DFT results

BiThSe in P4/nmm, No. 129 was studied in SevenNet-l3i5 (machine-learned potential), where its bulk modulus equals 73 GPa.